Calculations on orthorhombic PtNiSi2 in Pmc21, No. 26 with DFT (LDA) yield a lattice constant a of 3.429 Å, a lattice constant b of 5.736 Å, a lattice constant c of 5.311 Å, a density of 9.856 g/cm³, a mean distance to the nearest neighbour of 2.298 Å and a shortest distance between two atoms of 2.275 Å.
Calculations on a B2 LuAu(110) slab in Pm-3m, No. 221 (film thickness 5.0 Å) with DFT-r2SCAN yield a work function of 3.57 eV.